formula  system  functional  remark  log10(reaction probability per collision from the gas) at 300 °C, site blocking by the layer ignored
the reaction Ru(tmm)(CO)3* → Ru(CH2C(CH)CH2)(CO)3* + H* on Ru(0001) precovered with 10.1 H per nm²  1.59 nm² cell, tmm: trimethylenemethane  harmonic transition-state theory on r2SCAN+rVV10//rev-vdW-DF2  the same calculation in rev-vdW-DF2 missed its lab check on clean surfaces' barriers; the search may have missed a lower arrangement of the layer; may be too fast, as any rise to the separated fragments isn't counted  0.0
breakdown of Zn(C2H5)2* into Zn(C2H5)* and C2H5* on an Mo(110) surface carrying a preadsorbed F layer of 10.7 atoms per nm²  slab cell with a surface area of 1.12 nm²  harmonic transition-state theory on rev-vdW-DF2  this method missed its lab check on clean surfaces' barriers; the layer has a lower arrangement that the search missed; the layer rearranges into a higher form than its reference, and a lower one may exist; no saddle, as the path falls straight to the products; may be too fast, as any rise to the separated fragments isn't counted  0.0
bond-breaking step SiH4* → SiH3* + H* on chlorine-precovered rhodium (111), 4.0 Cl nm⁻²  slab cell with a surface area of 1.01 nm²  harmonic transition-state theory on optB88-vdW//rev-vdW-DF2  the same calculation in rev-vdW-DF2 missed its lab check on clean surfaces' barriers; any barrier to entering the layer is left out; no saddle was found on the path; further bonds break past the saddle  0.0